Calculated properties

Compound, Symmetry, Theory, Elastic stiffness constant C11 [GPa], Elastic stiffness constant C12 [GPa], Elastic stiffness constant C44 [GPa]
Ba12AgAu6, Im-3, r2SCAN meta-GGA, 25.3, 8.0, 2.4